{"compound": "monoclinic Li10Lu10O19", "space_group": "#11", "method": "r²SCAN", "calculated density [g/cc]": 7.51, "energy relative to the most stable decomposition products [meV atom⁻¹]": 25, "crystal binding energy relative to isolated atoms [eV atom⁻¹]": 5.98}
{"compound": "tetragonal BaTi10Tc8Ge2", "space_group": "#129", "method": "r²SCAN", "calculated density [g/cc]": 6.93, "energy relative to the most stable decomposition products [meV atom⁻¹]": 12, "Fermi-level density of states [per eV per atom]": 0.69}
{"compound": "monoclinic ZrTi2Ta2MoO14", "space_group": "#11", "method": "r2SCAN+rVV10", "calculated density [g/cc]": 5.64, "energy relative to the most stable decomposition products [meV atom⁻¹]": 44, "crystal binding energy relative to isolated atoms [eV atom⁻¹]": 6.98}
{"compound": "orthorhombic PbGaF7", "space_group": "#74", "method": "r2SCAN+rVV10", "calculated density [g/cc]": 5.02, "energy relative to the most stable decomposition products [meV atom⁻¹]": 56, "crystal binding energy relative to isolated atoms [eV atom⁻¹]": 3.79}
{"compound": "monoclinic BaHf12S8", "space_group": "#11", "method": "r²SCAN", "calculated density [g/cc]": 9.40, "energy relative to the most stable decomposition products [meV atom⁻¹]": 51, "crystal binding energy relative to isolated atoms [eV atom⁻¹]": 6.20, "Fermi-level density of states [per eV per atom]": 0.15}
{"compound": "tetragonal Nd2Pd2Pb", "space_group": "#127", "method": "r²SCAN", "calculated density [g/cc]": 9.74, "energy relative to the most stable decomposition products [meV atom⁻¹]": -37, "Fermi-level density of states [per eV per atom]": 0.55}
{"compound": "monoclinic Cu2MgTiO4", "space_group": "#12", "method": "r²SCAN", "calculated density [g/cc]": 4.83, "energy relative to the most stable decomposition products [meV atom⁻¹]": 26, "crystal binding energy relative to isolated atoms [eV atom⁻¹]": 5.39}
{"compound": "ZnSnSbP", "space_group": "Cc", "method": "r2SCAN+rVV10", "calculated density [g/cc]": 5.31, "energy relative to the most stable decomposition products [meV atom⁻¹]": 24, "crystal binding energy relative to isolated atoms [eV atom⁻¹]": 3.02}